DFT results

IrRhZn₄Si₂ in P6̄m2 by PET-MAD-S 1.6 (machine-learned potential) (remark: without LO-TO splitting) → ω_max(Γ) 391 cm^-1
Ta₃W₂Mo₂ in P1̄ by EAM (force field) (remark: without LO-TO splitting) → ω_max(Γ) 232 cm^-1
Ti6Ni2N in C2/m by PET-OMat-S (machine-learned potential) (remark: without LO-TO splitting) → ω_max(Γ) 581 cm^-1
Sr₄RhAg₂ in C2/m by DFT-PBEsol (remark: without LO-TO splitting) → ω_max(Γ) 144 cm^-1
Ti₂RhNiSb₂ in R3m by PET-OMat-S (machine-learned potential) (remark: without LO-TO splitting) → ω_max(Γ) 241 cm^-1
Hf₅Co₄Pd in P4/mmm by PET-OMat-S (machine-learned potential) (remark: without LO-TO splitting) → ω_max(Γ) 173 cm^-1
Fe₂Co₂Ni in R3m by MACE-MPA-0 (machine-learned potential) (remark: without LO-TO splitting) → ω_max(Γ) 225 cm^-1
Rb₂LiCrI₆ in P3̄m1 by DFT (LDA) (remark: without LO-TO splitting) → ω_max(Γ) 318 cm^-1
LuTeH in P6̄m2 by DFT-PBEsol (remark: without LO-TO splitting) → ω_max(Γ) 920 cm^-1
RbK2OsO4 in I-4m2 by MACE-MPA-0+D3(BJ) (machine-learned potential) (remark: without LO-TO splitting) → ω_max(Γ) 766 cm^-1
Ba₃FeSb₂O₆ in P3̄m1 by MACE-MPA-0 (machine-learned potential) (remark: not the ground state; without LO-TO splitting) → ω_max(Γ) 580 cm^-1
Ga3SeS2 in Cm by PET-OMAD-S+D3(BJ) (machine-learned potential) (remark: without LO-TO splitting) → ω_max(Γ) 354 cm^-1
Nb₆Mo₅Cu in Immm by PET-OMat-S (machine-learned potential) (remark: without LO-TO splitting) → ω_max(Γ) 240 cm^-1
Ru₂PtCuAl₂ in P4/mmm by PET-MAD-S 1.6 (machine-learned potential) (remark: without LO-TO splitting) → ω_max(Γ) 334 cm^-1
TiTaNi2Si2 in Amm2 by PET-OMat-S (machine-learned potential) (remark: without LO-TO splitting) → ω_max(Γ) 402 cm^-1
Ca3Zn2Ge4 in C2/m by PET-OMAD-S (machine-learned potential) (remark: without LO-TO splitting) → ω_max(Γ) 238 cm^-1
BaCaSb in P4/nmm by DFT-PBEsol (remark: without LO-TO splitting) → ω_max(Γ) 204 cm^-1
In4P2AsSb in P3m1 by PET-OMat-S+D3(BJ) (machine-learned potential) (remark: without LO-TO splitting) → ω_max(Γ) 306 cm^-1
In₅P₂As₂Sb in Cm by MACE-MPA-0 (machine-learned potential) (remark: without LO-TO splitting) → ω_max(Γ) 309 cm^-1
Ba₂TaS₂Se₂ in I4/mmm by DFT-PBEsol (remark: without LO-TO splitting) → ω_max(Γ) 389 cm^-1
Sr₂Pd in I4/mcm by PET-MAD-S 1.6 (machine-learned potential) (remark: without LO-TO splitting) → ω_max(Γ) 137 cm^-1
Y₅PdAl₄ in P4/mmm by PET-MAD-S 1.6 (machine-learned potential) (remark: without LO-TO splitting) → ω_max(Γ) 242 cm^-1
SnGe₂Se₂Te in Cmc2₁ by DFT-PBEsol (remark: without LO-TO splitting) → ω_max(Γ) 171 cm^-1
MgTiNi in P4/nmm by PET-OMat-S (machine-learned potential) (remark: without LO-TO splitting) → ω_max(Γ) 295 cm^-1
Al₂BP₂As in I4̄m2 by PET-OMAD-S+D3(BJ) (machine-learned potential) (remark: without LO-TO splitting) → ω_max(Γ) 639 cm^-1
HfCuGeSi in P4/nmm by SevenNet-0 (machine-learned potential) (remark: without LO-TO splitting) → ω_max(Γ) 266 cm^-1
Cs₂VCl₄Br₂ in I4/mmm by MACE-MPA-0 (machine-learned potential) (remark: without LO-TO splitting) → ω_max(Γ) 309 cm^-1
Fe3GaAl2 in P4/mmm by DFT-PBEsol (remark: without LO-TO splitting) → ω_max(Γ) 345 cm^-1
Zr₆AuAg in I4/mmm by EAM (force field) (remark: without LO-TO splitting) → ω_max(Γ) 192 cm^-1
Sb4Se3Te3 in Immm by PET-OMAD-S (machine-learned potential) (remark: without LO-TO splitting) → ω_max(Γ) 153 cm^-1
CoCu3Al in I4mm by SevenNet-0 (machine-learned potential) (remark: doubtful: it relaxed to a cell whose proportions differ from the given one's by over 8%; without LO-TO splitting) → ω_max(Γ) 310 cm^-1
Sc₄GeS₃ in I4/mmm by DFT-PBEsol (remark: without LO-TO splitting) → ω_max(Γ) 320 cm^-1